First-principles data

Crystal; Space group; Method; Lattice parameter a [angstrom]; Unit-cell edge length c [angstrom]; Theoretical density [g cm⁻³]; Average nearest-neighbor distance [angstrom]
ordered Ba0.5Sr0.5PdGa; #164; r2SCAN; 4.365; 9.431; 6.160; 2.829